DFT results

According to HSE06 on r2SCAN geometries, a Ga atom (bonded to 5 O; 2.65 Å from the defect) at an O vacancy holding two H (charge +2; as one H on metal and a hydroxyl; the missing O was bonded to 1 Ga and 2 Zn; nearest metals Ga at 2.1 Å, Zn at 2.2 Å, Zn at 2.5 Å, Zn at 3.3 Å and Ga at 3.9 Å) in amorphous InGaZnO4 of low density (5.53 g/cm³) (remark: such values missed their lab check; a learned potential made the glass) has a quadrupole coupling C_Q of ⁷¹Ga of 17.6 MHz. According to r2SCAN with semicore states, a Ga atom (bonded to 4 O at 1.82 to 1.87 Å) in amorphous In-Ga-Zn oxide (In:Ga:Zn = 2:1:2) (defect-free, quenched sample 2) (remark: such values missed their lab check; a learned potential made the glass) has a quadrupole coupling C_Q of ⁷¹Ga of 11.0 MHz. According to transition-state theory on optB88-vdW//r2SCAN+rVV10, the reaction C5H7O2* + H2O → Hacac + OH* at a full inhibitor layer of acetylacetone (enol) (bound by Hacac → C5H7O2* + ½ H2; 3.4 per nm²) on bare TiN(100) slab (A = 1.78 nm², P = 10 Pa) (remark: r2SCAN+rVV10 missed its lab check on layers' densities and losses; no saddle was found) has a log10 of the net rate per site in s⁻¹, ignoring competing reactions (150 °C) of -3.6, a log10 of the net rate per site in s⁻¹, ignoring competing reactions (250 °C) of -1.4, a log10 of the net rate per site in s⁻¹, ignoring competing reactions (350 °C) of 0.0 and a log10 of the net rate per site in s⁻¹, ignoring competing reactions (450 °C) of 1.0. According to r2SCAN meta-GGA, the Mo_Cu + O_i defect complex in Cu (space group Fm-3m) (supercell of 108 sites, pair distance 1.91 Å, 4 shared host neighbours, O with 5 neighbouring Cu) has a shortest O-Cu distance of 1.98 Å. At the r2SCAN meta-GGA level, vacancy-assisted Ti migration in intermetallic NiAl (space group Pm-3m) (substitutional on the Ni site, paired with a Ni vacancy, chemical potentials limited by the elemental phases or spontaneous vacancy formation, competing compounds neglected) (remark: this method missed its lab check; an upper bound; diffusion in real samples may be far faster) shows an activation energy of diffusion with equilibrium vacancies (Ni-rich) of 3.78 eV and an activation energy of diffusion with equilibrium vacancies (Al-rich) of 2.72 eV. At the HSE06 on r2SCAN geometries level, an In atom (with a share of the trapped electrons; neighbours O at 2.12, 2.23 and 2.30 Å; nearest metal In at 2.99 Å; 3.58 Å from the defect) at an O vacancy holding one H (charge -1; as H on metal; the missing O was bonded to 1 In, 1 Ga and 2 Zn; nearest metals Ga at 1.7 Å, Zn at 2.1 Å, In at 2.5 Å, Zn at 2.9 Å and Zn at 3.5 Å) in amorphous In-Ga-Zn oxide (In:Ga:Zn = 4:2:3) (remark: such values missed their lab check, which had only other elements; a learned potential made the glass; it may ionize in a larger cell; metals trap two of the electrons, and in HSE06 such forms are almost never as stable as charge +1) shows a quadrupole coupling C_Q of ¹¹⁵In of 312 MHz and a field-gradient asymmetry η of 0.12. At the RPBE-D3//r2SCAN+rVV10 level, atomic F adsorbed on α-quartz SiO2(0001) with 9.7 F per nm² (areal density of adsorbates: 0.70 nm⁻²) (remark: not checked against measurements; a bond of the surface opens) shows an adsorption energy (negative if bound) of -0.92 eV and an adsorption energy (against half a free F2 molecule) of 0.06 eV. At the vdW-DF2 level, SiH4 adsorbed on Ir(111), with a quarter layer of O in fcc hollows (2×2) (coverage 0.98 per nm², reacted: split into SiH2 (on Ir and O) and 2 × H (on Ir), 2 Si-H bonds opened) (remark: not checked against measurements; the product may have another structure in this method; other products may be lower) shows a reactive adsorption energy from the gas (negative if exothermic) of -1.25 eV. According to DFT (PBEsol), non-polar orthorhombic Hf0.5Zr0.5O2 (space group Pbcn) co-doped with 12.5 cat.% Al and 12.5 cat.% Ta (0 GPa, Hf12Zr12Al4Ta4O64 quasirandom supercell, single configuration) (remark: not checked against measurements) has an energy relative to the polar Pca21 phase of 10.4 meV per formula unit. According to r2SCAN+rVV10, 4H hexagonal GdScO3 (stress-free) (remark: not checked against measurements; the 4H hexagonal cell's phonons weren't tested) has an energy relative to the perovskite phase of 584.1 meV per formula unit. At the r2SCAN with half a core hole level, an O atom (neighbours Ga at 1.82 Å (which has 4 O), In at 2.04 Å (4 O), In at 2.16 Å (5 O)) in amorphous indium gallium oxide with an atomic In:Ga ratio of 1:1 (lower-energy rearrangement of defect-free quenched sample 2, with a broadening of 1 eV, photon energies calibrated to the peak measured for ZnO) (remark: not checked against measurements; a learned potential made the glass) shows a peak cross-section of the O K-edge absorption (1st of 3 peaks) of 1.13 Mb, a peak cross-section of the O K-edge absorption (2nd of 3 peaks) of 0.95 Mb and a peak cross-section of the O K-edge absorption (3rd of 3 peaks) of 0.51 Mb. According to r2SCAN meta-GGA, the C_N–V_B complex in c-BN (charge -2, atom: B with 1 C at 1.55 Å and 3 N at 1.55 to 1.61 Å, 1.6 Å from the defect) has a Bader charge of B (ground state) of 2.12 e and a change in the Bader charge of B (from the perfect crystal) of -0.07 e. At the scalar-relativistic MP2 level, a two-atom system of uncharged As and Ir in free space (ΔE = E_pair − ΣE_atom, lowest electronic state identified) (remark: not checked against measurements; lacks spin-orbit coupling, which matters here) shows an interaction energy (1 Å apart) of 198.6 eV, an interaction energy (1.1 Å apart) of 123.6 eV, an interaction energy (1.2 Å apart) of 75.41 eV, an interaction energy (1.3 Å apart) of 44.82 eV, an interaction energy (1.4 Å apart) of 25.44 eV and an interaction energy (1.5 Å apart) of 13.13 eV. At the PBE0-D3(BJ)/SMD//B3LYP-D4 with no outer waters level, the aqueous complexation reaction [Sc(H2O)7]3+ + NH2OH = [Sc(NH2OH)(H2O)6]3+ + H2O (ligand, in any protonation state: hydroxylamine) (remark: the same calculation in ωB97M-V/SMD missed its lab check; the method's mean absolute error on like measurements is 8.8 log units) shows a log10 of the binding constant at 25 °C of 5.4. At the r2SCAN meta-GGA level, the O_C–O_i complex in 4H-SiC (4H polytype, charge 0, C1 but nearly Cs symmetry, atom: one of the defect's two O, with 2 Si as neighbours) shows an on-site force constant (stiffest axis, with all other atoms held) of 58.5 eV/Å², an on-site force constant (middle axis, with all other atoms held) of 16.9 eV/Å² and an on-site force constant (softest axis, with all other atoms held) of 5.88 eV/Å². According to RPBE//rev-vdW-DF2, the reaction of gaseous PtF6 with 5/6 Si3H8(g) to give solid PtSi, 3/2 SiF4(g) and 10/3 H2(g) (remark: this method missed its lab check, putting depositions too far uphill) has an electronic reaction energy of -16.98 eV, a reaction free energy with each gas at 1 bar (200 °C) of -18.42 eV, a reaction free energy with each gas at 1 bar (300 °C) of -18.69 eV and a reaction free energy with each gas at 1 bar (400 °C) of -18.97 eV. At the PBE0-D3(BJ)/SMD//B3LYP-D4 with no outer waters level, the aqueous conversion of [Fe(NO3)(H2O)5]²⁺ (pentagonal bipyramidal, sextet, ligand bound by 2 O) to [Fe(NO3)(H2O)4]²⁺ (octahedral, sextet, ligand bound by 2 O) (balanced by liquid water; ligand, in any protonation state: nitrate) (remark: not checked against measurements) shows a standard Gibbs energy change at 25 °C of 13.5 kJ/mol. According to B2GP-PLYP-D3(BJ)//ωB97X-D3(BJ), e + GeH2I → H + GeHI+ + 2e (dissociative ionization, gas phase) (remark: not checked against measurements) has a thermochemical threshold energy at 0 K of 10.73 eV. According to HSE06 hybrid DFT, the N_O–F_i complex in bixbyite In2O3 (charge -1, spin 1/2, about C1 symmetry, nucleus: F with 4 In at 2.22 to 2.41 Å and 4 O at 2.44 to 2.53 Å, part of the defect, 4.14 Å from the atom with the most spin) (remark: a lower, rearranged state exists; in a test radical the isotropic part was over 25% off the all-electron value) has an isotropic ¹⁹F hyperfine coupling a of -4.48 MHz and an axial ¹⁹F hyperfine coupling b (A∥ = a + 2b) of 0.63 MHz. According to PBEsol on r2SCAN+rVV10 geometries, a freestanding anatase (I41/amd) TiO2 (001) slab with 6 cation layers (2 by 2 cell, top and bottom faces each with 3 × (O removed, NH put in its place) per 57 Å² cell) (remark: not checked against measurements; sensitive to the arrangement of H) has a magnitude of the difference between its faces' vacuum levels of 0.00 eV. According to r2SCAN meta-GGA, an O atom (bonded to 3 In and 1 Ga; 3.25 Å from the defect) at interstitial H (charge -1; as H on metal; nearest metals In at 1.8 Å, In at 2.2 Å, Ga at 2.3 Å, In at 2.6 Å and Ga at 3.5 Å) in amorphous indium gallium oxide with an atomic In:Ga ratio of 2:1 (remark: not checked against measurements; a learned potential made the glass; usually not the lowest form at this charge; without the cell's charged background, about 0.2 eV higher per unit of positive charge; with the core hole its sign may differ) has an initial-state O 1s binding-energy shift (relative to its element's mean in the defect-free film) of -0.06 eV and an initial-state O 1s binding-energy shift (relative to the same atom without the defect) of 0.03 eV. At the r2SCAN-D4//ωB97X-D3(BJ) level, the gas-phase reaction Ru(tmm)(CO)2 + Si(OH)3(Si(OH)3) → Ru(Si(OH)3)2(tmm)(CO)2 (second reactant: a molecular model of an oxygen vacancy, which is an Si-Si bond; surface modeled: silica; tmm: trimethylenemethane) (remark: not checked against measurements) shows a reaction enthalpy at 298 K of -172.2 kJ/mol. According to r2SCAN+rVV10, a 2-atom Pd cluster adsorbed on Si(111) whose top Si atoms each carry one CH3 (most stable configuration found, no reaction with the surface) (remark: this method missed its lab check; may include a change of the surface itself; an atom lies within the surface; includes the cost of raising sunken adatoms to the surface; a much lower form may have been missed; rests on an intact structure that is metastable against reacting with the surface; a lower structure may have been missed; the heaped form may be barely stable, or a saddle) has a binding energy per atom against isolated adatoms (positive if bound) of -1.65 eV and an energy to detach one atom as an isolated adatom of -3.30 eV. At the optB88-vdW//rev-vdW-DF2 level, the dissociation of CCCC* into CCC* and C* on Ni-terminated δ-Ni2Si(100) (lattice parameters b < a < c) (remark: not checked against measurements) shows a reaction energy (each species adsorbed separately) of 0.94 eV. At the ωB97X-D3(BJ) level, gaseous GeHMe2Cl⁺ (doublet, cation of: chlorodimethylgermane) shows a Ge-H distance (center to ligand) of 1.523 Å, a shortest Ge-C distance (center to ligand) of 1.915 Å, a longest Ge-C distance (center to ligand) of 2.303 Å, a Ge-Cl distance of 2.085 Å, a C-Ge-C angle of 102 degrees and a smallest C-Ge-Cl angle of 97 degrees. According to r2SCAN-D4//ωB97X-D3(BJ), gaseous BMe2I (name: iododimethylborane) (remark: not checked against measurements; the ion is at best metastable) has an adiabatic electron affinity of 0.20 eV and an anion vertical detachment energy of 1.04 eV. At the r2SCAN+rVV10 level, the removal of one surface atom as NH3(g) on amorphous Si3N4 with NH2 and NH (rearranged, 0.9 HCl adsorbed per nm²) (lateral cell area of 1.16 nm²) (remark: not checked against measurements; a rebuilt layer, which a real surface needn't reach; an upper bound; one patch of a glass that a learned potential made) shows a removal energy (at the easiest site found, with any ligands taken from the surface) of 3.15 eV. At the r2SCAN+rVV10 level, a surface Rh atom (bonded to H and 9 Rh, and to Si of the adsorbate; 0.1 Å above the adsorbate-free surface's top heavy atom; one of 2 alike) beside reacted SiH2(NMe2)2 (split into C4H12N2Si (on Rh) and 2 × H (on Rh)) on bare (111)-oriented rhodium surface (adsorbed at an areal density of 1.01/nm²) (remark: other products may be lower) shows a bond length Rh-H of 1.79 Å, a shortest bond length Rh-Rh of 2.69 Å, a longest bond length Rh-Rh of 2.74 Å and a bond length Rh-Si (to the adsorbate) of 2.29 Å. According to ωB97M-V//ωB97X-D3(BJ), gaseous Ir(MeCp)(CO)2 (name: dicarbonyl(methylcyclopentadienyl)iridium) has a C 2p share of the orbital emptied by vertical ionization of 56 %, a Ir 5d share of the orbital emptied by vertical ionization of 27 %, a O 2p share of the orbital emptied by vertical ionization of 13 % and a root-mean-square radius of the orbital emptied by vertical ionization of 2.1 Å. At the DFT-LDA level, polar orthorhombic (Pca21) Hf0.5Zr0.5O2 with Ge on 6.25% of the cation sites (Hf15Zr15Ge2O64 SQS (one configuration), (111) film strained biaxially by +1%, collective polarization reversal, anions crossing the cation planes, Pbcm-mediated) (remark: not checked against measurements) shows a switching barrier of 170.7 meV per formula unit, an energy of the reversed state relative to the start, with the dopants left in place of 5.5 meV per formula unit and a spontaneous polarization (half the charge switched along c) of 76.7 μC/cm². According to r2SCAN-D4//PBE0-D3(BJ), the gas-phase reaction V(OMe)4 → V(OMe)3 + OMe (remark: not checked against measurements) has a bond dissociation enthalpy at 298 K of 361.7 kJ/mol. According to LAK on r2SCAN geometries, an O atom (bonded to 2 In, 1 Ga and 1 Zn; 3.07 Å from the defect) at an O vacancy (charge +2; the missing O was bonded to 1 Ga and 3 Zn; nearest metals Zn at 2.2 Å, Zn at 2.4 Å, Ga at 2.7 Å, Zn at 2.9 Å and In at 3.5 Å) in amorphous InGaZnO_x (In/Ga/Zn molar ratio 1/2/1) (remark: such values missed their lab check; a learned potential made the glass) has a quadrupole coupling C_Q of ¹⁷O of 1.45 MHz.